Computed values

Calculations on bcc Nb(110)/triclinic HfZrO₄(110) [baddeleyite (110)], fit 3 with r2SCAN+rVV10 with HSE06 band edges (remark: this method failed a lab check: a barrier's change between two metals on one substrate) yield an electron barrier height of 1.20 eV and a hole barrier height of 4.17 eV.

With r2SCAN+rVV10 with HSE06 band edges, we obtain for MAX-phase Ti₂AlN(0001)/rhombohedral CuGaO₂(011̄2) (remark: this method failed a lab check: a barrier's change between two metals on one substrate) an electron barrier height of 0.568 eV and a hole barrier height of 1.87 eV.

With r2SCAN+rVV10 with HSE06 band edges, we obtain for hexagonal Zr(0001)/tetragonal Cu₂ZnSnSe₄(100) (remark: this method failed a lab check: a barrier's change between two metals on one substrate) an electron barrier height of 0.424 eV and a hole barrier height of 0.339 eV.

With r2SCAN+rVV10 with HSE06 band edges, we obtain for cubic PtSn₂(110)/stannite Cu₂CdGeTe₄(001) (remark: this method failed a lab check: a barrier's change between two metals on one substrate) an electron barrier height of 0.216 eV and a hole barrier height of 0.309 eV.

With r2SCAN+rVV10 with HSE06 band edges, we obtain for B2 TbMg(100)/tetragonal BaCu₂O₂(001) (remark: this method failed a lab check: a barrier's change between two metals on one substrate; 4f levels left out) an electron barrier height of 0.244 eV and a hole barrier height of 2.34 eV.

Calculations on δ-NbN(100)/zircon-type HfSiO₄(110) with r2SCAN+rVV10 with HSE06 band edges (remark: this method failed a lab check: a barrier's change between two metals on one substrate) yield an electron barrier height of 1.70 eV and a hole barrier height of 5.59 eV.

Calculations on a W/AlP(001) Schottky contact with r2SCAN with HSE06 band edges (remark: this method failed a lab check: a barrier's change between two contacts on one III–V crystal; this method failed a lab check: a barrier's change between two nitrides or other such compounds on Si or Ge) yield an electron barrier height of 0.575 eV and a hole barrier height of 1.68 eV.

With r2SCAN+rVV10 with HSE06 band edges, we obtain for marcasite-type CuSe₂(101)/δ-ZnCl₂(010) (remark: this method failed a lab check: a barrier's change between two metals on one substrate) an electron barrier height of 2.67 eV and a hole barrier height of 2.90 eV.